Calculated properties

compound  system  functional  remark  largest change in d(C–H) from the free to the adsorbed molecule [Å]
CoCp2 adsorbed on bare GaN(10-10)  intact molecule, surface coverage 1.01 nm^-2  r²SCAN+rVV10  partly dissociated, with a bond stretched by over 18%  0.020